When Pb substituting for In in InGa3Te4 (space group P3m1) (1 in 4) is calculated with PBE+D3(BJ), the density of states within about 0.4 eV of the Fermi level is 0.098 states/eV per atom. We ran DFT-PBE on a neutral Ni-on-Co antisite in CoNi2S4 (space group I41/amd) (28-atom cell) and found that its density of states within about 0.4 eV of the Fermi level is 0.569 states/eV per atom. When a Bi-for-Sn substitution (Bi_Sn) in a sheet of tin platinum selenide SnPtSe4 (with 25% bismuth) is calculated with DFT-PBE, the density of states within about 0.4 eV of the Fermi level is 0.155 states/eV per atom. We ran PBE+D3(BJ) on a Sb-for-Se substitution (Sb_Se) (site 4 of 5) in ordered Hf0.2Ti0.8Se2 (space group P-3m1) (with 10% antimony) and found that its density of states within about 0.4 eV of the Fermi level is 0.351 states/eV per atom. When an In-for-Sn substitution (In_Sn) in Ti2Sn intermetallic (space group P6_3/mmc) (with 25% indium) is calculated with DFT-PBEsol, the density of states within about 0.4 eV of the Fermi level is 0.942 states/eV per atom. When a W-for-Nb substitution (W_Nb) in hafnium niobium carbide Hf5NbC6 (space group P-3m1) (1 out of 4) is calculated with r2SCAN+D3(BJ), the density of states within about 0.4 eV of the Fermi level is 0.190 states/eV per atom. When CoPtNiAl3 intermetallic (space group C2/m) is calculated with DFT-PBE, the density of states within about 0.4 eV of the Fermi level is 0.513 states/eV per atom, the spin polarisation near the Fermi level is -4.00 % and the largest spin moment on one atom is 0.374 μB. When Hf4Zr4SiCN6 (space group P2/m) is calculated with DFT-PBE, the density of states within about 0.4 eV of the Fermi level is 0.320 states/eV per atom.